DFT results

Within DFT (r2SCAN), Zr3In2 in R-3m (in the Ti3In2 lattice) is found to have a theoretical band-gap energy of 0.00 eV.